{"formula": "Bi2Cu5B4O14", "sg": "P-1", "xc": "r2SCAN+U", "average volume of bismuth atoms by Bader partitioning [Å³]": 22.2, "average volume of copper atoms by Bader partitioning [Å³]": 9.9, "average volume of boron atoms by Bader partitioning [Å³]": 1.6, "average volume of oxygen atoms by Bader partitioning [Å³]": 13.8}
{"formula": "BaAg12", "sg": "I4/mmm", "xc": "DFT (r2SCAN)", "average volume of barium atoms by Bader partitioning [Å³]": 25.7, "average volume of silver atoms by Bader partitioning [Å³]": 19.4}